{"compound": "cubic yttrium sesquioxide", "space_group": "Ia-3", "system": "nitrogen-hydrogen pair (N_O–H_i), charge +1, spin 1/2, about C1 symmetry, nucleus: N with 1 H at 1.04 Å and 4 Y at 2.40 to 2.60 Å, part of the defect and with the most spin", "method": "PBEsol on HSE06 geometries", "remark": "this charge is never the stable one; the sign means little, as η is near 1", "CQ(¹⁴N) [MHz]": 3.57}